Simulation summary

formula	case	functional	remark	CQ(⁶⁷Zn) [MHz]	spin density integrated over the atom's Voronoi cell [electrons]
ZnO (zinc oxide)	N incorporated on the O sublattice (NO), charge 0, spin 1/2, about Cs symmetry, nucleus: Zn with 3 O at 1.95 to 1.99 Å and 1 N at 1.98 Å, 1.98 Å from the atom with the most spin, mean of 2 alike	DD-PBE0 on HSE06 geometries	its structure isn't quite that of the measured centre	5.92	0.033